With r2SCAN meta-GGA, we obtain for the Fe2Co7Al2B8(1 1 2) surface [I-4m2, #119] a specific surface energy of 2.23 J m⁻².
Calculations on the LiNbO3-type MnTiO3(10-14) surface with r2SCAN+U yield a specific surface energy of 1.28 J m⁻².
Calculations on the CuPS(0 1 0) surface [Pnma, #62] with r2SCAN meta-GGA yield a specific surface energy of 0.56 J m⁻².
With DFT (PBEsol), we obtain for the YPd3O4(2 2 1) surface [Pm-3n, #223] a specific surface energy of 1.20 J m⁻².